Calculated properties

Task: estimate the r2SCAN result for the InZr2 (10-10) surface (space group No. 194) (thickness t = 8.7 Å).
Answer: N(E) within ~0.2 eV of EF 1.430 states/eV per atom

Q: What does LDA give for the Al6Au3Co (11-20) surface (space group No. 156) (thickness t = 6.3 Å) (remark: doubtful)?
A: The N(E) within ~0.2 eV of EF is 0.466 states/eV per atom.

Task: estimate the PBEsol result for Ta2NbV2C5 (space group No. 139).
Answer: N(E) within ~0.2 eV of EF 0.459 states/eV per atom, Voigt–Reuss–Hill shear modulus 217.5 GPa, Young's modulus E in the Hill approximation 533.2 GPa, elastic stiffness constant C11 606.8 GPa, elastic stiffness constant C12 239.4 GPa and elastic stiffness constant C13 128.1 GPa

Q: What does r2SCAN+SOC give for the (100) surface of V7Rh (space group I4/mmm) (8.4 Å film)?
A: The N(E) within ~0.2 eV of EF is 1.032 states/eV per atom.

Q: What does vdW-DF3-opt1 give for the AuPt3 (1 1 0) surface (space group No. 123) (thickness t = 3.9 Å)?
A: The N(E) within ~0.2 eV of EF is 1.891 states/eV per atom.

Task: estimate the MS-B86bl result for PdGeSe4 (space group No. 10).
Answer: N(E) within ~0.2 eV of EF 0.221 states/eV per atom

Q: What does HSE12s+SOC give for the (11-20) surface of NbCu2 (space group P6/mmm) (4.2 Å film)?
A: The N(E) within ~0.2 eV of EF is 0.843 states/eV per atom.

Task: estimate the HSEsol+SOC result for a nanosheet of silver(II) hexafluoroantimonate (AgSb2F12) (space group No. 2) (2 layers thick).
Answer: N(E) within ~0.2 eV of EF 0.259 states/eV per atom

Task: estimate the MS0 result for the Sn2Ga2In3 (1 0 0) surface (space group No. 12) (thickness t = 15.3 Å) (remark: doubtful).
Answer: N(E) within ~0.2 eV of EF 0.381 states/eV per atom

Task: estimate the N12 result for the ZrHf2N (1 0 0) surface (space group No. 65) (thickness t = 7.2 Å).
Answer: N(E) within ~0.2 eV of EF 0.937 states/eV per atom

Task: estimate the SOGGA result for the (001) surface of CdO (space group Fm-3m) (16.5 Å film).
Answer: N(E) within ~0.2 eV of EF 0.220 states/eV per atom

Task: estimate the LDA result for Ti5Sb (space group No. 65).
Answer: N(E) within ~0.2 eV of EF 1.214 states/eV per atom